Simulation summary

crystal  case  functional  remark  result
anatase TiO2 with 3 Hf for Ti in 8 formula units  one quasi-random cell, stress-free, space group P2, the ideal anatase cell's axes a ≤ b, single domain at 0 K and fixed strain  LDA  the same calculation in r2SCAN+rVV10 missed its lab check  smallest principal static dielectric constant εs,min 20.7; intermediate principal component of the diagonalized static dielectric tensor 66.9; static relative permittivity εr (maximum principal value) 77.8
gas-phase reaction [La(OH)3]2 → 2 La(OH)3  -  ωB97M-V//PBE0-D3(BJ)  not checked against measurements  Δ_dissH(298 K) 218.0 kJ/mol; G(products) − G(reactants) at 298 K and 1 bar 166 kJ/mol; G(products) − G(reactants) at 500 K and 1 bar 128 kJ/mol; G(products) − G(reactants) at 700 K and 1 bar 90 kJ/mol
dissociation of aqueous [Ru(C2H5O7P2)(H2O)4] into H⁺ and [Ru(C2H5O7P2)(OH)(H2O)3]⁻  ligand, in any protonation state: 1-hydroxyethane-1,1-diphosphonate  r2SCAN-D4/SMD//B3LYP-D4 with no outer waters and a literature proton hydration energy  the same calculation in ωB97M-V/SMD missed its lab check; the method's mean absolute error on like measurements is 4.0 log units  acid dissociation constant (pKa) at 25 °C 2.3
ABC-type thermal ALD process (A = Ti(N(CH3)2)4, B = Al(CH3)2Cl, C = H2) for TiAl on Al-terminated γ-TiAl(110)  doses: 10 Pa for 2 s then 100 Pa for 10 s then 100 Pa for 10 s, with 5 s purges  a mean-field microkinetic model on RPBE//rev-vdW-DF2 (worse than guessing on published processes)  this model missed its lab check; the model has no sink for the precursor's carbon, so any that stays limits growth; saturation is unsure, as dense layers rebuild the surface; no growth of TiAl, with solid C favoured; that may be false, as this functional puts deposition too far uphill; the co-reactant alone keeps depositing its own metal; not yet steady  net Al loading per cycle at T = 400 °C 0.35 atoms/nm²; net Ti loading per cycle at T = 400 °C 0.00 atoms/nm²
a single Ru adatom on one layer of pseudomorphic Pd on Cu(111)  -  r2SCAN+rVV10  a lower site may have been missed; the adatom is metastable, as it's lower once it enters or rearranges the surface; the adatom is partly embedded, or the surface buckles under it; the added element's arrangement is assumed  nearest-neighbor Pd distance at the lowest-energy site 2.48 angstrom; height h at the preferred adsorption site, above the top atom of the clean surface 2.10 angstrom; Bader charge at the lowest-energy site 0.38 e; Hirshfeld spin moment (absolute value) of the adsorbed atom at its global-minimum adsorption site 2.90 Bohr magnetons
acid hydrolysis of the Si–N bond in the silicon nitride cluster model Si(NH2)2F-NHSiH3 by H3O⁺ in aqueous solution  extra explicit waters: 6, etchant: 1 M, mechanism: associative  ωB97M-V/SMD//B3LYP-D4  this method missed its lab check  electronic energy of the pre-reaction complex with respect to the separated reactants -64.3 kJ/mol; electronic energy of the first saddle point (Si–O bond formation) measured from the separated reactants -60.6 kJ/mol; first-intermediate (adduct) electronic energy relative to the free reactants -96.7 kJ/mol; ΔE_elec of transition state TS2 (2-fold H transfer) vs. separated reactants -93.1 kJ/mol; electronic energy ΔE of intermediate 2 (adduct) referenced to the free reactants -101.1 kJ/mol; ΔE(TS3) vs. separated reactants (2 H transfers) -90.6 kJ/mol
amorphous InGaZnO4  O atom (bonded to 2 In and 2 Zn; 2.66 Å from the defect) at interstitial H (charge +1; as a hydroxyl; nearest metals Ga at 2.5 Å, Zn at 2.5 Å, Zn at 2.5 Å, Zn at 2.6 Å and Ga at 3.0 Å)  LAK on r2SCAN geometries  such values missed their lab check; a learned potential made the glass; the sign means little, as η is near 1  C_Q (e²qQ/h) of ¹⁷O 3.11 MHz
interstitial oxygen in a monoclinic ZrO2(010) stack between TiN(001) electrodes, enriched by 5.5 O per nm²  2.5 Å from the outermost atomic plane of the electrode at interface 1, 9.2×10¹³ cm⁻²  LAK  one site in one model  Bader electron transfer from the defect to the electrode -0.92; charge state of the O atom by Bader charge partitioning -1.15 e